Calculated properties

MgNY2Zr [P4/mmm] was studied in r²SCAN, where its CIE L* equals 73, its CIELAB a* equals -3, its b* (CIELAB color) equals -3 and its chroma (C*ab) equals 4. Within r²SCAN, AuGaY [P-6m2] is found to have a CIE L* of 78, a CIELAB a* of -3, a b* (CIELAB color) of 11 and a chroma (C*ab) of 12. Ge3InMg4Sr2 [P-4m2] was studied in r²SCAN, where its CIE L* equals 71, its CIELAB a* equals -1, its b* (CIELAB color) equals -8 and its chroma (C*ab) equals 8. Within r²SCAN, CoLaMg4 [Pmma] is found to have a CIE L* of 82, a CIELAB a* of 0.00, a b* (CIELAB color) of 4 and a chroma (C*ab) of 4. CaMgAgIn [F-43m] was studied in r²SCAN, where its CIE L* equals 87, its CIELAB a* equals -5, its b* (CIELAB color) equals 10 and its chroma (C*ab) equals 11. Within r²SCAN, AlAuBaZn2 [Imm2] is found to have a CIE L* of 84, a CIELAB a* of -1, a b* (CIELAB color) of 5 and a chroma (C*ab) of 5. Within r²SCAN, Ga4SrZn6 [P-6m2] is found to have a CIE L* of 89, a CIELAB a* of -1, a b* (CIELAB color) of -2 and a chroma (C*ab) of 2. CoGaRuTa [F-43m] was studied in r²SCAN, where its CIE L* equals 74, its CIELAB a* equals 0.00, its b* (CIELAB color) equals -3 and its chroma (C*ab) equals 3. Within r²SCAN, AuZn2 [Cmcm] is found to have a CIE L* of 89, a CIELAB a* of 0.00, a b* (CIELAB color) of 3 and a chroma (C*ab) of 3. Sr6AgAu5 [Cmmm] was studied in r²SCAN, where its CIE L* equals 69, its CIELAB a* equals -3, its b* (CIELAB color) equals 11 and its chroma (C*ab) equals 11. Ca2InPt2 [Immm] was studied in r²SCAN, where its CIE L* equals 76, its CIELAB a* equals -4, its b* (CIELAB color) equals 14 and its chroma (C*ab) equals 15. Within r²SCAN, Ga3Zn [P4/mmm] is found to have a CIE L* of 95, a CIELAB a* of 0.00, a b* (CIELAB color) of -1 and a chroma (C*ab) of 1. Within r²SCAN, Al5La3 [Cmcm] is found to have a CIE L* of 78, a CIELAB a* of -1, a b* (CIELAB color) of 2 and a chroma (C*ab) of 2. Within r²SCAN, Ir2Zn5 [C2/c] is found to have a CIE L* of 78, a CIELAB a* of -2, a b* (CIELAB color) of 5 and a chroma (C*ab) of 5. Within r²SCAN, Cu2Pd [C2/m] is found to have a CIE L* of 83, a CIELAB a* of 1, a b* (CIELAB color) of 5 and a chroma (C*ab) of 6. BiIn4Sn2 [R-3m] was studied in r²SCAN, where its CIE L* equals 94, its CIELAB a* equals 1, its b* (CIELAB color) equals 0.00 and its chroma (C*ab) equals 1. Within r²SCAN, CTi3 [Immm] is found to have a CIE L* of 75, a CIELAB a* of 0.00, a b* (CIELAB color) of 3 and a chroma (C*ab) of 3. Within r²SCAN, InMg2Pd5 [Pbam] is found to have a CIE L* of 83, a CIELAB a* of 1, a b* (CIELAB color) of 3 and a chroma (C*ab) of 3. Within r²SCAN, BPdPt2 [Imma] is found to have a CIE L* of 79, a CIELAB a* of 0.00, a b* (CIELAB color) of 8 and a chroma (C*ab) of 8. Ge3Si2Y3 [P-62m] was studied in r²SCAN, where its CIE L* equals 79, its CIELAB a* equals 0.00, its b* (CIELAB color) equals -2 and its chroma (C*ab) equals 2. CoTaY [P4/nmm] was studied in r²SCAN, where its CIE L* equals 75, its CIELAB a* equals 6, its b* (CIELAB color) equals -3 and its chroma (C*ab) equals 7. Ga2Si2Ti5 [Cmce] was studied in r²SCAN, where its CIE L* equals 77, its CIELAB a* equals -1, its b* (CIELAB color) equals 3 and its chroma (C*ab) equals 3. WB2 (tungsten diboride) [R-3m] was studied in r²SCAN, where its CIE L* equals 73, its CIELAB a* equals 5, its b* (CIELAB color) equals 0.00 and its chroma (C*ab) equals 5. InMgZn10 [Pmmm] was studied in r²SCAN, where its CIE L* equals 92, its CIELAB a* equals 0.00, its b* (CIELAB color) equals -2 and its chroma (C*ab) equals 2. C3HfZr2 [P-3m1] was studied in r²SCAN, where its CIE L* equals 72, its CIELAB a* equals 1, its b* (CIELAB color) equals 4 and its chroma (C*ab) equals 5. Within r²SCAN, YPt2O6 [P-31m] is found to have a CIE L* of 51, a CIELAB a* of -4, a b* (CIELAB color) of -3 and a chroma (C*ab) of 5. IrNTi2 [R-3m] was studied in r²SCAN, where its CIE L* equals 81, its CIELAB a* equals 3, its b* (CIELAB color) equals 2 and its chroma (C*ab) equals 3. fluorite-type PtSn2 was studied in r²SCAN, where its CIE L* equals 82, its CIELAB a* equals -1, its b* (CIELAB color) equals 0.00 and its chroma (C*ab) equals 1. Within r²SCAN, Zr3TiAs2P2 [P3m1] is found to have a CIE L* of 75, a CIELAB a* of 0.00, a b* (CIELAB color) of 4 and a chroma (C*ab) of 4. Sb3SiTi5 [P6_3/mcm] was studied in r²SCAN, where its CIE L* equals 74, its CIELAB a* equals 0.00, its b* (CIELAB color) equals 2 and its chroma (C*ab) equals 2. La2Pt6ZnP [Pmmn] was studied in r²SCAN, where its CIE L* equals 77, its CIELAB a* equals 0.00, its b* (CIELAB color) equals 3 and its chroma (C*ab) equals 3. B2GeRh5Y2 [P4/mbm] was studied in r²SCAN, where its CIE L* equals 75, its CIELAB a* equals -1, its b* (CIELAB color) equals 2 and its chroma (C*ab) equals 2.